Computed values

crystal & symmetry & case & theory & remark & result \\
\hline
CH₃C(CH₂)CH₃(a) → CH₃C(CH)CH₃(a) + H(a) on RuAl(110)-Al/Ru & - & - & harmonic transition-state theory on r²SCAN+rVV10//rev-vdW-DF2 & the same calculation in rev-vdW-DF2 missed its lab check on barriers; the slab's lower magnetic state isn't used & log10(k_f/s⁻¹) at 200 °C 10.9; log10(k_f/s⁻¹) at 300 °C 11.3; log10(k_f/s⁻¹) at 400 °C 11.5; log10 k_b (s⁻¹ per site, unit coverages) at 300 °C 8.3; log10 of the reaction probability per incident gas molecule at 300 °C 0.0 \\
monoclinic hafnium oxide & - & Sn-Lu pair (SnHf–LuHf), charge -1, atom: O with 1 Sn at 2.00 Å, 1 Hf at 2.08 Å and 1 Lu at 2.16 Å, 2.0 Å from the defect & r²SCAN ΔSCF & such values missed their lab check & O 1s BE shift referenced to the same crystallographic site in the pristine host -0.39 eV; O 1s BE shift referenced to the mean over O sites in the pristine host -0.64 eV; initial-state component of the oxygen 1s XPS chemical shift, referenced to the same crystallographic site in the defect-free host -0.37 eV; final-state contribution to the O 1s core-level shift relative to the same site in the perfect crystal -0.02 eV \\
MoSi2 & P6222 & C40 structure, in tension along [10-10], other stresses relaxed & r2SCAN meta-GGA & treated as a metal, though r2SCAN gives it a small gap & lateral strain in the [1̄21̄0] direction at 1% elongation -0.1 %; lateral strain in the [1̄21̄0] direction at 2.5% elongation -0.2 %; lateral strain in the [1̄21̄0] direction at 5% elongation -0.5 %; lateral strain in the [1̄21̄0] direction at 7.5% elongation -0.8 %; lateral strain in the [1̄21̄0] direction at 10% elongation -1.1 %; lateral strain in the [1̄21̄0] direction at 12.5% elongation -1.5 % \\
vapor-phase conversion of WO(CH₃)₃Cl and Al(CH₃)₃ into WO(CH₃)₄ and Al(CH₃)₂Cl by exchange of ligands & - & - & ωB97X-D3(BJ) & - & W–Cl interatomic distance for the bond that reacts in the first reactant 2.30 angstrom; W–Cl Mayer bond order in the first reactant (reacting bond) 1.06; Hirshfeld atomic charge on tungsten in reactant 1 0.70 e; length of the reacting Al–C bond in the second reactant 1.96 angstrom; Mayer bond order of the reacting Al-C bond in the second reactant 1.05; Hirshfeld charge on Al in the second reactant 0.59 e \\